DFT results

Formula	Method	Remark	Bond dissociation energy at 0 K [eV]
gas-phase dissociation Ru(allyl)(CO)2 → Ru(allyl)(CO) + CO	PBE0-D3(BJ)//ωB97X-D3(BJ)	not checked against measurements	2.18